Formula & Symmetry & Theory & Remark & Enthalpy of mixing ΔH$_{mix}$ from the Fm$\bar{3}$m end members RbF and RbBr [meV/atom] \\
\hline
cubic Rb$_{4}$Br$_{3}$F & Pm$\bar{3}$m & PBE & doubtful: the cell and its end members may not have kept one structure & 83.82 \\